[DFT (r2SCAN)] Hf₆CN₅ (space group C2/m), Po as a dilute alloying solute: heat of solution of Po on Hf's site = 7.39 eV, heat of solution of Po on Hf's site at saturation = 7.39 eV, change of volume by one atom of Po on Hf's site = 8.0 Å³